Cs2Sn3Sb2S10 in No. 14 / r²SCAN+rVV10 shifted to the HSE06 gap / principal refractive index at 589 nm (6° from a) 2.53 / refractive index along the b axis at 589 nm 2.57 / principal refractive index at 589 nm (axis nearly normal to the ab plane) 2.62
RaBe2H6 in C2/c / r²SCAN shifted to the HSE06 gap / index of refraction for 589 nm light polarized perpendicular to the bc-plane 1.88 / refractive index along the b axis at 589 nm 1.92 / real part of the refractive index for E ∥ c at 589 nm 1.96
SrYNpO6 in P-31c / r²SCAN shifted to the HSE06 gap + spin-orbit coupling / refractive index perpendicular to the c axis at 589 nm 2.10 / real part of the refractive index for E ∥ c at 589 nm 1.94
Na2CaGe6O14 in No. 5 / r²SCAN shifted to the HSE06 gap / principal refractive index at 589 nm (5° from a) 1.74 / refractive index along the b axis at 589 nm 1.74 / principal refractive index at 589 nm (axis nearly normal to the ab plane) 1.79
sodium niobium bromide (Na2NbBr6) in No. 148 / r²SCAN+rVV10 shifted to the HSE06 gap / refractive index perpendicular to the c axis at 589 nm 1.85 / real part of the refractive index for E ∥ c at 589 nm 1.70
gold scandium sulfide (AuScS2) in No. 166 / r²SCAN shifted to the HSE06 gap / refractive index perpendicular to the c axis at 589 nm 2.64 / real part of the refractive index for E ∥ c at 589 nm 2.95
LaZn3P3 in Pnma / r²SCAN shifted to the HSE06 gap / a-axis refractive index at 589 nm 4.40 / refractive index along the b axis at 589 nm 4.22 / real part of the refractive index for E ∥ c at 589 nm 4.16
C7H8BiBr3Te in No. 14 / r²SCAN+rVV10 shifted to the HSE06 gap / principal refractive index at 589 nm (46° from a) 2.17 / refractive index along the b axis at 589 nm 2.20 / principal refractive index at 589 nm (axis inclined 35° to c) 2.33
Au(SeO3)Cl in No. 2 / r²SCAN+rVV10 shifted to the HSE06 gap / principal refractive index at 589 nm (28° from a) 1.95 / principal refractive index at 589 nm (axis inclined 20° to c) 2.34 / n(589 nm) at 18° from the b axis 2.39
ReClF3 in P-1 / r²SCAN+rVV10 shifted to the HSE06 gap / n(589 nm) at 29° from the b axis 1.90 / principal refractive index at 589 nm (41° from a) 2.19 / principal refractive index at 589 nm (49° from a) 2.52
C10H10N4O4S2 in No. 14 / r²SCAN+rVV10 shifted to the HSE06 gap / refractive index along the b axis at 589 nm 1.88 / principal refractive index at 589 nm (23° from a) 1.90 / principal refractive index at 589 nm (axis inclined 14° to c) 2.15
CaCoP2O7 in No. 14 / r²SCAN+U shifted to the HSE06 gap / refractive index along c* at a wavelength of 589 nm 1.67 / refractive index along the b axis at 589 nm 1.67 / a-axis refractive index at 589 nm 1.68
Rb4LaCe3S8 in R-3m / r²SCAN+rVV10 shifted to the HSE06 gap / refractive index perpendicular to the c axis at 589 nm 2.08 / real part of the refractive index for E ∥ c at 589 nm 1.97
strontium cobalt oxide (Sr2Co2O5) in No. 5 / r²SCAN+U shifted to the HSE06 gap / principal refractive index at 589 nm (10° from a) 2.10 / refractive index along the b axis at 589 nm 2.17 / principal refractive index at 589 nm (axis nearly normal to the ab plane) 2.22
HfTeO5 in No. 15 / r²SCAN shifted to the HSE06 gap / real part of the refractive index for E ∥ c at 589 nm 1.92 / refractive index along the b axis at 589 nm 1.97 / index of refraction for 589 nm light polarized perpendicular to the bc-plane 2.05
manganese iron tin oxide (Mn2FeSnO6) in No. 1 / r²SCAN+U shifted to the HSE06 gap / n(589 nm) at 47° from the b axis 2.38 / principal refractive index at 589 nm (axis inclined 28° to c) 2.62 / principal refractive index at 589 nm (17° from a) 2.66
SrLaCoFeO6 in No. 8 / r²SCAN+U shifted to the HSE06 gap / principal refractive index at 589 nm (axis inclined 26° to c) 2.46 / refractive index along the b axis at 589 nm 2.68 / principal refractive index at 589 nm (61° from a) 2.58
C2I2F4 in No. 14 / r²SCAN+rVV10 shifted to the HSE06 gap / principal refractive index at 589 nm (axis inclined 26° to c) 1.63 / principal refractive index at 589 nm (54° from a) 2.01 / refractive index along the b axis at 589 nm 2.03
ordered K1.5Na0.5ZrTe3 in No. 12 / r²SCAN+rVV10 shifted to the HSE06 gap / a-axis refractive index at 589 nm 3.81 / refractive index along the b axis at 589 nm 3.67 / refractive index along c* at a wavelength of 589 nm 3.54
AcZn2PN4 in No. 121 / r²SCAN shifted to the HSE06 gap / refractive index perpendicular to the c axis at 589 nm 2.47 / real part of the refractive index for E ∥ c at 589 nm 2.37
Li5NCl2 in No. 166 / r²SCAN shifted to the HSE06 gap / refractive index perpendicular to the c axis at 589 nm 1.89 / real part of the refractive index for E ∥ c at 589 nm 1.91
Tl2Cd2TeO6 in No. 12 / r²SCAN shifted to the HSE06 gap / refractive index along the b axis at 589 nm 2.26 / principal refractive index at 589 nm (axis inclined 45° to c) 2.33 / principal refractive index at 589 nm (29° from a) 2.38
KTl3In2I6 in C2/m / r²SCAN+rVV10 shifted to the HSE06 gap / principal refractive index at 589 nm (axis inclined 48° to c) 2.59 / refractive index along the b axis at 589 nm 2.59 / principal refractive index at 589 nm (29° from a) 2.60
barium bismuth sulfide (Ba2Bi2S5) in No. 12 / r²SCAN shifted to the HSE06 gap + spin-orbit coupling / refractive index along the b axis at 589 nm 3.48 / principal refractive index at 589 nm (59° from a) 3.27 / principal refractive index at 589 nm (axis inclined 24° to c) 3.80
Ac2AgSbO6 in No. 12 / r²SCAN shifted to the HSE06 gap / refractive index along the b axis at 589 nm 2.06 / principal refractive index at 589 nm (10° from a) 2.06 / principal refractive index at 589 nm (axis inclined 22° to c) 2.10
ordered Sr0.5Ca0.5Al2O4 in No. 44 / r²SCAN shifted to the HSE06 gap / a-axis refractive index at 589 nm 1.66 / refractive index along the b axis at 589 nm 1.68 / real part of the refractive index for E ∥ c at 589 nm 1.67
KPbScBr6 in P-31c / r²SCAN+rVV10 shifted to the HSE06 gap / refractive index perpendicular to the c axis at 589 nm 2.01 / real part of the refractive index for E ∥ c at 589 nm 1.92
C5H5NO3SZn in No. 14 / r²SCAN+rVV10 shifted to the HSE06 gap / refractive index along the b axis at 589 nm 1.68 / a-axis refractive index at 589 nm 1.80 / refractive index along c* at a wavelength of 589 nm 1.86
thallium neodymium neptunium sulfide (Tl3Nd2NpS6) in No. 12 / r²SCAN+rVV10 shifted to the HSE06 gap / refractive index along c* at a wavelength of 589 nm 2.70 / a-axis refractive index at 589 nm 2.93 / refractive index along the b axis at 589 nm 2.94
lithium silver neptunium sulfide (Li2AgNp3S8) in No. 160 / r²SCAN shifted to the HSE06 gap / refractive index perpendicular to the c axis at 589 nm 2.83 / real part of the refractive index for E ∥ c at 589 nm 2.63
CrO(PO4) in No. 2 / r²SCAN+U shifted to the HSE06 gap / n(589 nm) at 11° from the b axis 2.03 / principal refractive index at 589 nm (21° from a) 2.05 / principal refractive index at 589 nm (axis inclined 39° to c) 2.13
α-Ca3Al2N4 / r²SCAN shifted to the HSE06 gap / real part of the refractive index for E ∥ c at 589 nm 2.27 / index of refraction for 589 nm light polarized perpendicular to the bc-plane 2.28 / refractive index along the b axis at 589 nm 2.32